Calculated properties

Calculations on a Nb atom occupying a Ge lattice site in zinc-blende GeSi (ordered structure, charge state -1, 2 unpaired electrons) with PBEsol (remark: from a small supercell, whose images affect the defect strongly) yield a nearest-neighbor Nb–Si distance (4 Si atoms) of 2.48 angstrom and a spring constant along the Nb–Si axis for each of the 4 nearest Si atoms of 9.4 eV/Å².